monoclinic Na3DyCl6 [P21/c, #14] / r2SCAN+rVV10 / E_form -2.4 eV atom⁻¹
tetragonal SrMg2In [P4/nmm, #129] / r²SCAN / E_form -0.2 eV atom⁻¹
tetragonal La2YMg [P4/mmm, #123] / r²SCAN / E_form 0.0 eV atom⁻¹
orthorhombic CoSbTe3 [Pnma, #62] / r2SCAN+rVV10 / E_form -0.1 eV atom⁻¹